Q: What does PET-OMAD-S (machine-learned potential) give for Ta3V (space group Fm-3m)?
A: The E_f is 0.04 eV/atom.

Task: estimate the GGA-PBE result for Hf2ZrB6 (space group R-3m).
Answer: E_f -1.01 eV/atom